DFT results

Task: estimate the scalar-relativistic CCSD(T) result for the Ag + I system (two neutral atoms in free space) (lowest potential curve found, separated-atom asymptote set to zero) (remark: not checked against measurements).
Answer: interaction energy (1 Å apart) 284.7 eV, interaction energy (1.1 Å apart) 179.7 eV, interaction energy (1.2 Å apart) 113.6 eV, interaction energy (1.3 Å apart) 72.21 eV, interaction energy (1.4 Å apart) 45.95 eV and interaction energy (1.5 Å apart) 29.05 eV